Simulation summary

thulium-doped Hf0.5Zr0.5O2 in the polar Pca2_1 phase, Tm on 12.5% of cation sites with compensating V_O on 3.12% of O sites, zero external stress, random alloy modelled by one Hf14Zr14Tm4O62 SQS by r2SCAN+rVV10 -> O effective coordination number 3.4, mean interatomic distance from O to its bonded neighbors 2.143 Å
polar orthorhombic (Pca21) HfO2 with Ca on 6.25% of the cation sites and Nb on 12.5% of the cation sites, zero external stress, random alloy modelled by one Hf26Nb4Ca2O64 SQS by r2SCAN+rVV10 -> O effective coordination number 3.3, mean interatomic distance from O to its bonded neighbors 2.118 Å
magnesium-doped Hf0.25Zr0.75O2 in the polar Pca2_1 phase, Mg on 3.12% of cation sites with compensating V_O on 1.56% of O sites, zero external stress, random alloy modelled by one Zr24Hf7MgO63 SQS by r2SCAN+rVV10 -> O effective coordination number 3.4, mean interatomic distance from O to its bonded neighbors 2.138 Å
yttrium- and fluorine-doped tetragonal Hf0.5Zr0.5O2 (space group P42/nmc) with Y on 12.5% of the cation sites and F on 6.25% of the anion sites, zero external stress, random alloy modelled by one Hf14Zr14Y4O60F4 SQS by r2SCAN+rVV10 (remark: the tetragonal cell is distorted, and is tetragonal only on average) -> O effective coordination number 3.4, mean interatomic distance from O to its bonded neighbors 2.158 Å, F effective coordination number 2.3, mean interatomic distance from F to its bonded neighbors 2.145 Å
lanthanum-doped Hf0.25Zr0.75O2 in the polar Pca2_1 phase, La on 6.25% of cation sites with compensating V_O on 1.56% of O sites, zero external stress, random alloy modelled by one Zr23Hf7La2O63 SQS by r2SCAN+rVV10 -> O effective coordination number 3.3, mean interatomic distance from O to its bonded neighbors 2.145 Å
antipolar orthorhombic (Pbca) HfO2 with Sr on 3.12% of the cation sites and Mo on 3.12% of the cation sites, stress-free, one quasi-random Hf30SrMoO64 cell by r2SCAN+rVV10 -> O effective coordination number 3.4, mean interatomic distance from O to its bonded neighbors 2.124 Å
Ba:Hf0.5Zr0.5O2 in the antipolar Pbca phase, 3.12 cation% Ba, with compensating V_O on 1.56% of O sites, epitaxially strained to the (001) plane of the polar phase at 0% biaxial strain, in its own lowest-energy orientation, single Zr16Hf15BaO63 SQS by r2SCAN+rVV10 -> O effective coordination number 3.3, mean interatomic distance from O to its bonded neighbors 2.139 Å
Be-doped layered hexagonal Zn0.67Mg0.33O (4.17% of cation sites, layers held flat), zero external stress, random alloy modelled by one Zn30Mg16Be2O48 SQS by r2SCAN+rVV10 -> O effective coordination number 4.3, mean interatomic distance from O to its bonded neighbors 1.994 Å
antipolar orthorhombic (Pbca) HfO2 with Sc on 6.25% of the cation sites and Mo on 3.12% of the cation sites, stress-free, one quasi-random Hf29Sc2MoO64 cell by r2SCAN+rVV10 -> O effective coordination number 3.4, mean interatomic distance from O to its bonded neighbors 2.122 Å
polar orthorhombic (Pca21) HfO2 with Al on 3.12% of the cation sites and P on 3.12% of the cation sites, zero external stress, random alloy modelled by one Hf30AlPO64 SQS by r2SCAN+rVV10 (remark: a more distorted form of the stress-free polar phase is lower) -> O effective coordination number 3.1, mean interatomic distance from O to its bonded neighbors 2.078 Å
t-phase Hf0.5Zr0.5O2 (P42/nmc) with 6.25% K (cation-site basis) and 4.69% compensating O vacancies (O-site basis), zero external stress, random alloy modelled by one Hf15Zr15K2O61 SQS by r2SCAN+rVV10 (remark: the tetragonal cell is distorted, and is tetragonal only on average) -> O effective coordination number 3.4, mean interatomic distance from O to its bonded neighbors 2.143 Å
tetragonal (P42/nmc) HfO2 with Sc on 3.12% of the cation sites and V on 3.12% of the cation sites, stress-free, one quasi-random Hf30ScVO64 cell by r2SCAN+rVV10 -> O effective coordination number 3.2, mean interatomic distance from O to its bonded neighbors 2.107 Å